DFT results

r2SCAN run on AuCY3 (space group Pnma), 197Au Mössbauer spectroscopy finished: quadrupole splitting (QS) at the Au site = -0.91 mm/s, V_zz(Au) = -7.99 ×10²¹ V/m², Au-site field-gradient asymmetry parameter = 0.68
r2SCAN run on CuRhSb2Sr (space group P4/nmm) finished: universal anisotropy index A^U = 0.24
r2SCAN with HSE06 band edges run on scheelite-type yttrium vanadate, substitutional Tm on the Y site, at the allowed chemical potentials that minimize its formation energy finished: formation energy with the Fermi level at midgap = 0.25 eV
r2SCAN run on Au2O8Sr5 (space group I4/mmm) finished: V_zz(Au) = 18.2 ×10²¹ V/m², Au-site field-gradient asymmetry parameter = 0.00, magnitude of e²qQ/h at the Au site = 240 MHz, Au NQR frequency ν_NQR (highest line) = 120 MHz
r2SCAN run on SmCo2In (space group Pmma) finished: E above hull = 43 meV/atom
r2SCAN run on Au3Ba2Pt (space group Pmm2) finished: V_zz(Pt) = 20.9 ×10²¹ V/m², Pt-site field-gradient asymmetry parameter = 0.12
r2SCAN run on IrAu2Sn4 (space group C2/m), 193Ir Mössbauer spectrum finished: quadrupole splitting (QS) at the Ir site = 1.18 mm/s, V_zz(Ir) = 7.37 ×10²¹ V/m², Ir-site field-gradient asymmetry parameter = 0.50
HSE06 run on TiS3 (space group P21/m), As on S's site, site 2e at 0.03 0.25 0.82 finished: acceptor level (-/0) above E_v = 0.62 eV, acceptor level (-/0) below E_c = 0.47 eV